Simulation summary

* tetragonal Au4Zn3Ga [#139]: r2SCAN free-carrier plasma frequency 8.08 eV, Fermi-surface rms average of v_F 13.4 ×10⁵ m/s, ρ_0 × λ 10.4 ×10⁻¹⁶ Ω m², lowest Drude plasma frequency 7.02 eV, ω_p,max 8.56 eV, resistivity–mean free path product along the best axis 9.57 ×10⁻¹⁶ Ω m²